Simulation summary

## BaCa₂Mg₉ (space group R3̄m, rhombohedral)
r2SCAN results
formation energy: -0.10 eV per atom

## Sn(NH₃)₂F₄ (space group P2₁/c, monoclinic)
r2SCAN+rVV10 results
formation energy: -1.41 eV per atom

## CuHg₂TeO₆ (space group C2/m, monoclinic)
r2SCAN+U results
formation energy: -0.81 eV per atom

## Mn₂Ga₂Ge (space group C2/m, monoclinic)
r2SCAN results
formation energy: -0.09 eV per atom

## Ti₆CO₂N₃ (space group C2/m, monoclinic)
r2SCAN results
formation energy: -2.08 eV per atom

## Hf₂TiNi₂Pd₂As₄ (space group Pm, monoclinic)
r2SCAN results
formation energy: -0.78 eV per atom

## LaPdPt₂Ga₂ (space group Cmmm, orthorhombic)
r2SCAN results
formation energy: -0.96 eV per atom

## SrCuZnF6 (space group C2)
r2SCAN+U results
formation energy: -2.89 eV per atom